compound & system & method & remark & net s spin on the atom (in its PAW sphere) [electrons] & net p spin on the atom (in its PAW sphere) [electrons] & net d spin on the atom (in its PAW sphere) [electrons] \\
\hline
a-InGaZnO$_{4}$ at a low density of 4.75 g/cm³ & In atom (neighbours O at 2.06, 2.06, 2.07 and 2.09 Å; nearest metal Ga at 3.28 Å; 3.86 Å from the defect) at an O vacancy (charge +1; the missing O was bonded to 3 In; nearest metals In at 2.1 Å, In at 2.3 Å, In at 2.5 Å, Ga at 3.2 Å and Zn at 3.6 Å) & HSE06 on r²SCAN geometries & a learned potential made the glass; it may ionize in a larger cell; this form is never the stable one in HSE06 & 0.009 & 0.000 & 0.000 \\